{"formula": "orthorhombic Cs2Se", "sg": "Fdd2, No. 43", "xc": "PET-OMat-S (machine-learned potential)", "remark": "without LO-TO splitting", "ω_max(Γ) [1/cm]": 95}
{"formula": "rhombohedral ordered In0.4Al0.6As0.6P0.4", "sg": "R3m, No. 160", "case": "ε_biax = -0.5% in the (0001) plane", "xc": "AM05", "computed minimum vertical band gap [eV]": 1.275}
{"formula": "tetragonal TiSiC2", "sg": "P-4m2, No. 115", "xc": "mBJ", "hole eff. mass (directional harmonic avg.) [mₑ]": 0.869}
{"formula": "monoclinic PbZn3TeSe3", "sg": "Pm, No. 6", "xc": "r2SCAN", "ΔH_f [eV per atom]": -0.62}
{"formula": "monoclinic BiSeBr", "sg": "P2_1/m, No. 11", "case": "+2.25% shear deformation between [010] and [100]", "expt.": "unstrained BiSeBr (Pnma): optical gap = 1.54 eV (light polarised E perpendicular to c)", "xc": "LDA", "computed VBM–CBM gap [eV]": 1.12}
{"formula": "Ti2BiSb3", "sg": "Fmm2", "xc": "HISS", "density of states within about 0.4 eV of the Fermi energy [states/eV per atom]": 0.277}
{"formula": "TaNi2", "sg": "Fd-3m", "xc": "r2SCAN", "lowest zone-centre optic mode frequency (negative when imaginary) [1/cm]": 94.80}
{"formula": "tetragonal ordered K2Sr2As0.5P0.5Bi", "sg": "I4mm, No. 107", "xc": "HSE06", "mean atomic volume [Å3/atom]": 41.5}